Formula, Symmetry, Theory, Gain of a non-collinear order over the lowest collinear one [meV per magnetic atom], Gain of a non-collinear order with the crystal held [meV per magnetic atom], Gain of a non-coplanar order over the lowest flat or collinear one [meV per magnetic atom], "Gain of the lowest order found, collinear or not, over the try's own [meV per magnetic atom]", Net moment per magnetic atom with spins free to turn [μB], Magnetisation with spins free to turn [T]
Fe4Bi2O9, No. 55, r2SCAN+U, 5.7, 6.6, 0.0, 5.7, 0.00, 0.00
V4O13P2, No. 1, r2SCAN+U, 0.0, 0.0, 0.0, 0.0, 1.00, 0.23
perovskite NiLuO3, No. 62, r2SCAN, 0.0, 0.0, 0.0, 0.0, 1.00, 0.23
FeMnY2O6, No. 14, r2SCAN+U, 0.0, 0.0, 0.0, 0.0, 0.00, 0.00